First-principles data

Q: What does HSE06 give for the (100) surface plane of imiterite (Ag2HgS2) (11.6 Å slab)?
A: The average nearest-neighbour interatomic distance is 2.433 Å, the slab thickness between the outermost nuclei is 9.779 Å and the minimum nearest-neighbour distance is 2.350 Å.